First-principles data

compound & space group & case & functional & remark & result & experiment \\
\hline
Hf2ZrGeO8 & I-42m & - & PBE0 & - & magnetic moment 0.00 μB/atom & - \\
chalcopyrite CuAlSe$_{2}$ & - & - & derived from AMSET without the carriers' screening of phonons (r²SCAN's bands fitted to HSE06's, with spin-orbit coupling), and from the phonons' Boltzmann equation (r²SCAN) & - & peak figure of merit with holes at 600 K for the lattice scaled from 300 K 0.285 & - \\
2H-SiC & P6$_{3}$mc, No. 186 & temperature: 300 & r²SCAN & - & lattice thermal conductivity in its best direction at 300 K by the Boltzmann equation in r2SCAN 501.33 W/(m K); mean lattice thermal conductivity with one isotope of each element at 300 K by the Boltzmann equation in r2SCAN 537.61 W/(m K); share of the heat-carrying phonons' scattering that is by four-phonon collisions at 300 K by the Boltzmann equation in r2SCAN 1.2 %; free path beyond which half of the heat is carried at 300 K by the Boltzmann equation in r2SCAN 946.8 nm; lattice thermal conductivity along a at 300 K by the Boltzmann equation in r2SCAN 501.33 W/(m K); lattice thermal conductivity along b at 300 K by the Boltzmann equation in r2SCAN 501.33 W/(m K) & SiC (α, P63mc): thermal conductivity = 490 W/(m K) (in the basal plane) \\
tetragonal CuBe$_{2}$AlTe$_{4}$ & I-42m, No. 121 & - & perturbation theory (r²SCAN) & - & electronic permittivity, as AMSET was given it 7.7 & - \\
monoclinic GeTeSe & P2$_{1}$/c, No. 14 & - & r²SCAN+D4 & - & bulk modulus 13 GPa & - \\
rhombohedral Mg$_{5}$Ta$_{3}$N$_{8}$ & R-3m, No. 166 & - & r²SCAN, from the optical spectrum & - & plasma energy of the free electrons 3.33 eV & - \\
monoclinic SrGe$_{2}$O$_{5}$ & C2/c, No. 15 & - & r²SCAN & or more & hole mass in the heaviest direction 50 mₑ & - \\
orthorhombic K$_{2}$As$_{2}$P & Fmmm, No. 69 & - & r²SCAN & - & electronic permittivity by r2SCAN 5.41 & - \\
orthorhombic Sc$_{2}$Ni$_{2}$Ge$_{3}$ & Cmcm, No. 63 & - & r²SCAN & - & phonon-limited resistivity at 300 K along the best direction 41.53 μΩ cm & - \\
Cu3ScSe3 & R-3 & - & DD-RSH-CAM with spin-orbit coupling & - & calculated band gap 1.92 eV & - \\
orthorhombic MgMnSiO$_{4}$ & Pnma, No. 62 & - & r²SCAN+rVV10 & - & formation energy -2.79 eV/atom & - \\
monoclinic Mg$_{2}$CdTe$_{3}$ & Cc, No. 9 & - & Boltzmann equation in r²SCAN+rVV10 & - & ratio of the best direction's lattice thermal conductivity to the worst's at 300 K by the Boltzmann equation in r2SCAN 1.11; lattice thermal conductivity in its worst direction at 300 K by the Boltzmann equation in r2SCAN 4.32 W/(m K); mean width of the phonons, as a share of their frequency, at 300 K by the Boltzmann equation in r2SCAN 1.21 %; mean lattice thermal conductivity at 300 K by the Boltzmann equation in r2SCAN 4.50 W/(m K) & - \\